Computed values

[PBEsol+DMFT] Ca1 F6 Mn1 (space group Fm3̄m), Sb atom occupying a Ca lattice site (SbCa), 1 in 4: maximum long-time d-shell magnetic moment in the paramagnetic phase = 3.927 Bohr magnetons, largest instantaneous d-shell magnetic moment = 3.982 Bohr magnetons
[PBEsol+DMFT] LaPd2Au (space group Pmma): maximum long-time d-shell magnetic moment in the paramagnetic phase = 0.019 Bohr magnetons
[PBEsol+DMFT] Ca1 Ga4 Ni1 Pd2 (space group R3̄m), Co atom occupying a Pd lattice site (CoPd), 1 in 8: maximum long-time d-shell magnetic moment in the paramagnetic phase = 0.250 Bohr magnetons, largest instantaneous d-shell magnetic moment = 1.397 Bohr magnetons
[PBEsol+DMFT] Cd4 Mn1 S4 Se1 (space group I4̄): maximum long-time d-shell magnetic moment in the paramagnetic phase = 4.803 Bohr magnetons, largest instantaneous d-shell magnetic moment = 4.824 Bohr magnetons
[PBEsol+DMFT] L12 Fe3Ga (space group Pm-3m): maximum long-time d-shell magnetic moment in the paramagnetic phase = 1.777 Bohr magnetons, largest instantaneous d-shell magnetic moment = 2.324 Bohr magnetons
[PBEsol+DMFT] LaCuO3 (space group R-3c): maximum long-time d-shell magnetic moment in the paramagnetic phase = 0.117 Bohr magnetons, largest instantaneous d-shell magnetic moment = 0.941 Bohr magnetons
[PBEsol+DMFT] Hg2NiTeO6 (space group R-3), Cd substituting for Hg, 1 in 8 (remark: not the ground state): maximum long-time d-shell magnetic moment in the paramagnetic phase = 1.865 Bohr magnetons, largest instantaneous d-shell magnetic moment = 1.904 Bohr magnetons
[PBEsol+DMFT] Al1 Hf2 Nb1 (space group Cmcm): maximum long-time d-shell magnetic moment in the paramagnetic phase = 0.173 Bohr magnetons, largest instantaneous d-shell magnetic moment = 1.736 Bohr magnetons, m*/m_band = 1.066
[PBEsol+DMFT] Co2 Cu5 (space group R3̄m): maximum long-time d-shell magnetic moment in the paramagnetic phase = 0.856 Bohr magnetons, largest instantaneous d-shell magnetic moment = 1.627 Bohr magnetons
[PBEsol+DMFT] Br6 Cs2 Mn1 Sr1 (space group P3̄m1): maximum long-time d-shell magnetic moment in the paramagnetic phase = 4.875 Bohr magnetons, largest instantaneous d-shell magnetic moment = 4.888 Bohr magnetons
[PBEsol+DMFT] (100) Al5 Mn2 V1 surface (space group I4/mmm), 3.8 Å film: maximum long-time d-shell magnetic moment in the paramagnetic phase = 3.038 Bohr magnetons, largest instantaneous d-shell magnetic moment = 3.289 Bohr magnetons
[PBEsol+DMFT] N6 Nb1 Ti4 Zr1 (space group P2/m), neutral Ti vacancy (VTi) (site 2 of 2), 24-atom cell: maximum long-time d-shell magnetic moment in the paramagnetic phase = 0.090 Bohr magnetons, largest instantaneous d-shell magnetic moment = 1.590 Bohr magnetons
[PBEsol+DMFT] H4 Pt1 Sr2 (space group I4/mmm), Rh atom occupying a Pt lattice site (RhPt), 1 in 5: maximum long-time d-shell magnetic moment in the paramagnetic phase = 0.969 Bohr magnetons, largest instantaneous d-shell magnetic moment = 1.230 Bohr magnetons
[PBEsol+DMFT] CoPtPdNi (space group I-4m2), (100) surface, 3.8 Å film: maximum long-time d-shell magnetic moment in the paramagnetic phase = 1.803 Bohr magnetons, largest instantaneous d-shell magnetic moment = 1.983 Bohr magnetons
[PBEsol+DMFT] TiNi8 (space group I4/mmm), (110) surface, 15.8 Å film: maximum long-time d-shell magnetic moment in the paramagnetic phase = 0.355 Bohr magnetons, largest instantaneous d-shell magnetic moment = 1.613 Bohr magnetons, m*/m_band = 2.010
[PBEsol+DMFT] (100) O3 Ti1 W1 surface (space group C2/m), 10.4 Å film: maximum long-time d-shell magnetic moment in the paramagnetic phase = 0.405 Bohr magnetons, largest instantaneous d-shell magnetic moment = 1.418 Bohr magnetons, m*/m_band = 1.328
[PBEsol+DMFT] Ta2AlC MAX phase (space group P63/mmc), Fe substituting for Al, 1 in 8: maximum long-time d-shell magnetic moment in the paramagnetic phase = 2.324 Bohr magnetons, largest instantaneous d-shell magnetic moment = 2.619 Bohr magnetons
[PBEsol+DMFT] As2 Ni1 Tb2 (space group P6₃/mmc): maximum long-time d-shell magnetic moment in the paramagnetic phase = 0.028 Bohr magnetons, largest instantaneous d-shell magnetic moment = 0.962 Bohr magnetons
[PBEsol+DMFT] NiTa2O6 (space group P42/mnm): maximum long-time d-shell magnetic moment in the paramagnetic phase = 1.858 Bohr magnetons, largest instantaneous d-shell magnetic moment = 1.901 Bohr magnetons
[PBEsol+DMFT] 6R-TaSe₂, Ti atom occupying a Ta lattice site (TiTa) (site 1 of 2), 1 in 8: maximum long-time d-shell magnetic moment in the paramagnetic phase = 0.159 Bohr magnetons, largest instantaneous d-shell magnetic moment = 1.529 Bohr magnetons
[PBEsol+DMFT] B2 NiMn (space group Pm-3m), Co substituting for Mn, 1 in 16: maximum long-time d-shell magnetic moment in the paramagnetic phase = 3.636 Bohr magnetons, largest instantaneous d-shell magnetic moment = 3.768 Bohr magnetons
[PBEsol+DMFT] B4 Fe1 Mo3 (space group Pm): maximum long-time d-shell magnetic moment in the paramagnetic phase = 1.135 Bohr magnetons, largest instantaneous d-shell magnetic moment = 1.998 Bohr magnetons, m*/m_band = 2.098
[PBEsol+DMFT] Nb3B4 (space group C2/m), Cd substituting for Nb (7-fold site), 1 in 15: maximum long-time d-shell magnetic moment in the paramagnetic phase = 0.069 Bohr magnetons, largest instantaneous d-shell magnetic moment = 1.688 Bohr magnetons
[PBEsol+DMFT] (100) B2 C1 Ni2 Sc1 surface (space group I4/mmm), 5.0 Å film: maximum long-time d-shell magnetic moment in the paramagnetic phase = 0.077 Bohr magnetons, largest instantaneous d-shell magnetic moment = 1.047 Bohr magnetons, m*/m_band = 1.191